Simulation summary

At the DFT-PBEsol level, Bi2PbBa2 (space group Immm, #71) shows a calculated VBM–CBM gap of 0.00 eV.
At the r2SCAN, from the optical spectrum level, CuSb2 (space group Pa-3, #205) shows a plasma frequency ωp of the free electrons of 5.24 eV.
At the r2SCAN+rVV10 level, ordered K0.5Na0.5BeF3 (space group P-1, #2) shows a volumetric mass density of 2.34 g/cm³, an energy above the lowest-energy combination of other phases of 29 meV atom⁻¹ and an atomisation energy per atom of 4.87 eV per atom.
According to DFT-HSE06, KBrO3 (space group R3m, #160) has a calculated VBM–CBM gap of 5.20 eV.
At the r2SCAN, of the electrons alone, at long wavelengths level, CuNa2P (space group Cmcm, #63) shows a birefringence Δn of 1.159 and a n of 2.990.
At the DFT (LDA) level, LaNiAl4 (space group Cmcm) (compare: mixture) shows a volume in the local-density approximation of 17.58 Å3/atom and a LDA-calculated formation enthalpy ΔHf at 0 K of -0.557 eV per atom.
According to DFT-r2SCAN, Nb2C (space group Pnma, #62) has a mean interband contribution to Im ε between 800 and 2500 nm of 39.8, a ⟨σ_abs⟩/V over the 700–1350 nm band for a small sphere in H₂O of 4.0 μm² per μm³ and a ⟨σ_abs⟩/V over the 400–700 nm band for a small sphere in H₂O of 11.4 μm² per μm³.
At the DFT-r2SCAN level, Pb2PoSe (space group Fd-3m) shows an electronic dielectric constant of 24.69.
According to DFT-r2SCAN, Ga3Li2SbO8 (space group R-3m, #166) has a net magnetic moment μ of 0.00 μB/atom.
According to PBEsol, Reuss's bound at 300 K, AuCu3-type In3Y (space group Pm-3m, #221) has a BR (300 K, PBEsol) of 58.7 GPa.
According to r2SCAN+rVV10, Na2LiBi (space group R3m) has an enthalpy of formation of -0.48 eV per atom.
According to DFT-r2SCAN, AgTlNa2F6 (space group R3, #146) has an ε(0) of 6.1.
According to r2SCAN+rVV10, Cs6Te2ClF (space group Fm-3m, #225) has an enthalpy of formation of -1.76 eV per atom.
According to DFT-HSE06, As2P2S4 (space group C2/c) has a calculated minimum direct band gap of 2.92 eV.
At the DFT-HSE06 level, InGaS2 (space group R3m) shows a calculated VBM–CBM gap of 2.05 eV.
At the DFT-r2SCAN level, AlTc2 (space group I4/mmm, #139) shows a volume of 13.9 Å3/atom.
At the DFT-HSE06 level, VRb3O4 (space group I-42m, #121) shows a calculated VBM–CBM gap of 5.02 eV.
At the DFT-r2SCAN level, Ni3Mg2Si (space group R-3m, #166) shows a current spin polarisation (positive for majority spin) of 0.0 %.
At the DFT-r2SCAN level, Mn3BN (space group Cmcm) shows a rigidity modulus of 109.2 GPa and a Young's modulus E of 263 GPa.
According to DFT-HSE06, GaSe (space group P2/m, #10) has a calculated minimum direct band gap of 2.04 eV. Experiment gives GaSe (hexagonal layered) a smallest direct gap of 2.2 eV.
At the DFT-r2SCAN level, wurtzite-stannite MgCu2SiSe4 shows a volumetric mass density of 4.68 g/cm³, an energy above the lowest-energy combination of other phases of 14 meV atom⁻¹ and an atomisation energy per atom of 3.68 eV per atom. When it is measured, the density is 4.676 g/cm³ (orthorhombic, single crystal, calculated from X-ray cell).
At the r2SCAN+rVV10 level, GaIn2PS2 (space group P3m1, #156) shows a net magnetic moment μ of 0.00 μB/atom.
According to r2SCAN, from the optical spectrum, Mg2GaB2 (space group P63/mmc) has a plasma frequency ωp of the free electrons of 6.32 eV.
At the DFT-r2SCAN level, ThAuGe (space group P3m1) shows a net magnetic moment μ of 0.00 μB/atom.
At the r2SCAN, for the best-conducting or the mean polarisation level, NiMgSi (space group Pnma, #62) shows a lowest plasmon energy (best-conducting or mean polarization) of 17.50 eV.
According to DFT-HSE06, VReO6 (space group P1) has a calculated minimum direct band gap of 2.24 eV.
According to r2SCAN+rVV10, Al2MgTe4 (space group R-3m, #166) has an enthalpy of formation of -0.66 eV per atom.
At the DFT-HSE06 level, ordered K0.75Na1.25TiO3 (space group P1, #1) shows a calculated VBM–CBM gap of 5.50 eV.
According to DFT-HSE06, SnInBr3 (space group R3c, #161) has a calculated minimum direct band gap of 3.42 eV.
According to DFT-r2SCAN, Na8Te3F2 (space group I-4m2, #119) has a volumetric mass density of 3.39 g/cm³ and an atomisation energy per atom of 2.97 eV per atom.
At the r2SCAN+U level, perovskite CoKF3 (space group Pm-3m, #221) shows a calculated minimum direct band gap of 3.89 eV.
According to DFT-HSE06, RbTlBr4 (space group I41/a) has a calculated VBM–CBM gap of 2.91 eV.